LDA gives a neutral titanium vacancy (V<sub>Ti</sub>) (next to 2 C and 4 N) in monoclinic Ti<sub>3</sub>CN<sub>2</sub> (P2<sub>1</sub>/m) (24-atom simulation cell) an average outward breathing displacement of the defect's nearest neighbours of 0.064 Å and a displacement d<sub>max</sub> of the most displaced host atom of 0.084 Å.

PBE predicts that a neutral Sc vacancy in Sc2InN3 (Immm) (30-atom cell) has an average outward breathing displacement of the defect's nearest neighbours of 0.171 Å and a displacement d<sub>max</sub> of the most displaced host atom of 0.180 Å.

PBE+D3(BJ) predicts that a neutral Hf vacancy (site 1 of 3) in Hf3Se5Te (P3m1) (36-atom cell) has an average outward breathing displacement of the defect's nearest neighbours of 0.059 Å and a displacement d<sub>max</sub> of the most displaced host atom of 0.373 Å.

PBE predicts that a neutral nitrogen vacancy (V<sub>N</sub>) (site 2 of 2) in beta-Ge<sub>3</sub>N<sub>4</sub> (28-atom simulation cell) has an average outward breathing displacement of the defect's nearest neighbours of -0.087 Å and a displacement d<sub>max</sub> of the most displaced host atom of 0.102 Å.

PBE gives a neutral hafnium vacancy (V<sub>Hf</sub>) in tetragonal HfZrO<sub>4</sub> (P-4m2) (24-atom simulation cell) an average outward breathing displacement of the defect's nearest neighbours of 0.112 Å and a displacement d<sub>max</sub> of the most displaced host atom of 0.204 Å.

PBEsol gives a neutral Cr vacancy in TaMo2CrN4 (P3m1) (32-atom cell) (remark: doubtful) an average outward breathing displacement of the defect's nearest neighbours of 0.053 Å and a displacement d<sub>max</sub> of the most displaced host atom of 0.161 Å.

PBEsol gives a neutral In vacancy in InGaZnO4 (R3m) (28-atom cell) an average outward breathing displacement of the defect's nearest neighbours of 0.204 Å and a displacement d<sub>max</sub> of the most displaced host atom of 0.276 Å.

PBEsol gives a neutral gallium-on-indium antisite defect (Ga<sub>In</sub>) in rhombohedral InGaO<sub>3</sub> (R32) (40-atom simulation cell) an average outward breathing displacement of the defect's nearest neighbours of -0.117 Å and a displacement d<sub>max</sub> of the most displaced host atom of 0.172 Å.

PBE+D3(BJ) gives a neutral selenium vacancy (V<sub>Se</sub>) in 2H-WSe<sub>2</sub> (24-atom simulation cell, +0.8% equibiaxial strain parallel to (0001)) an average outward breathing displacement of the defect's nearest neighbours of -0.078 Å and a displacement d<sub>max</sub> of the most displaced host atom of 0.096 Å.

PBE gives a neutral lithium vacancy (V<sub>Li</sub>) (14-fold site) in trigonal Li<sub>3</sub>YBi<sub>2</sub> (P-3m1) (36-atom simulation cell) an average outward breathing displacement of the defect's nearest neighbours of -0.038 Å and a displacement d<sub>max</sub> of the most displaced host atom of 0.155 Å.

PBEsol predicts that a neutral gallium-on-phosphorus antisite defect (Ga<sub>P</sub>) in rhombohedral GaP (R-3m) (28-atom simulation cell, +0.75% equibiaxial strain parallel to (0001)) has an average outward breathing displacement of the defect's nearest neighbours of 0.076 Å and a displacement d<sub>max</sub> of the most displaced host atom of 0.087 Å.

PBE predicts that a neutral titanium vacancy (V<sub>Ti</sub>) (site 1 of 2) in tetragonal HfZrTi<sub>2</sub>O<sub>8</sub> (I-4) (24-atom simulation cell) has an average outward breathing displacement of the defect's nearest neighbours of 0.189 Å and a displacement d<sub>max</sub> of the most displaced host atom of 0.290 Å.

PBE gives a neutral indium-on-potassium antisite defect (In<sub>K</sub>) in trigonal KInBr<sub>2</sub> (P-3m1) (36-atom simulation cell) an average outward breathing displacement of the defect's nearest neighbours of -0.001 Å and a displacement d<sub>max</sub> of the most displaced host atom of 0.027 Å.

r2SCAN gives a neutral palladium vacancy (V<sub>Pd</sub>) in tetragonal FePtPd<sub>2</sub>Ni<sub>4</sub> (P4mm) (32-atom simulation cell) an average outward breathing displacement of the defect's nearest neighbours of -0.056 Å and a displacement d<sub>max</sub> of the most displaced host atom of 0.134 Å.

PBE+D3(BJ) predicts that a neutral molybdenum vacancy (V<sub>Mo</sub>) (site 1 of 2) in orthorhombic TaWMo<sub>2</sub>Se<sub>8</sub> (Pmm2) (24-atom simulation cell) has an average outward breathing displacement of the defect's nearest neighbours of 0.021 Å and a displacement d<sub>max</sub> of the most displaced host atom of 0.087 Å.

PBEsol gives a neutral titanium-on-zirconium antisite defect (Ti<sub>Zr</sub>) in orthorhombic ZrTiO<sub>4</sub> (Pnc2) (24-atom simulation cell) an average outward breathing displacement of the defect's nearest neighbours of -0.092 Å and a displacement d<sub>max</sub> of the most displaced host atom of 0.154 Å.

PBEsol predicts that a neutral Hf vacancy (site 1 of 2) in Hf4ZrN5 (R-3m) (40-atom cell) has an average outward breathing displacement of the defect's nearest neighbours of 0.094 Å and a displacement d<sub>max</sub> of the most displaced host atom of 0.096 Å.

PBE+D3(BJ) gives a neutral selenium vacancy (V<sub>Se</sub>) (next to 3 Mo) in hexagonal MoWSe<sub>4</sub> (P-6m2) (24-atom simulation cell) an average outward breathing displacement of the defect's nearest neighbours of -0.046 Å and a displacement d<sub>max</sub> of the most displaced host atom of 0.056 Å.

PBEsol predicts that a neutral oxygen vacancy (V<sub>O</sub>) (next to 2 Ti) in tetragonal Sr<sub>2</sub>TiNbO<sub>6</sub> (P4/mmm) (30-atom simulation cell) has an average outward breathing displacement of the defect's nearest neighbours of 0.061 Å and a displacement d<sub>max</sub> of the most displaced host atom of 0.134 Å.

PBEsol gives a neutral hafnium vacancy (V<sub>Hf</sub>) in tetragonal HfTi<sub>3</sub>N<sub>4</sub> (P4/mmm) (32-atom simulation cell) an average outward breathing displacement of the defect's nearest neighbours of 0.028 Å and a displacement d<sub>max</sub> of the most displaced host atom of 0.107 Å.

PBEsol gives neutral V_Na in NaBaCeAsO6 (F-43m) (40-atom supercell) an average outward breathing displacement of the defect's nearest neighbours of 0.075 Å and a displacement d<sub>max</sub> of the most displaced host atom of 0.079 Å.

r2SCAN gives a neutral gallium-on-indium antisite defect (Ga<sub>In</sub>) (site 3 of 4) in monoclinic In<sub>4</sub>Ga<sub>2</sub>P<sub>3</sub>As<sub>3</sub> (Cm) (36-atom simulation cell) an average outward breathing displacement of the defect's nearest neighbours of -0.144 Å and a displacement d<sub>max</sub> of the most displaced host atom of 0.147 Å.

r2SCAN+D3(BJ) gives a neutral Se-on-S antisite in Hf3SSe5 (P3m1) (36-atom cell) an average outward breathing displacement of the defect's nearest neighbours of 0.033 Å and a displacement d<sub>max</sub> of the most displaced host atom of 0.038 Å.

r2SCAN predicts that a neutral phosphorus vacancy (V<sub>P</sub>) (8-fold site) in triclinic Sr<sub>3</sub>P<sub>4</sub> (P1) (28-atom simulation cell) has an average outward breathing displacement of the defect's nearest neighbours of 0.020 Å and a displacement d<sub>max</sub> of the most displaced host atom of 0.127 Å.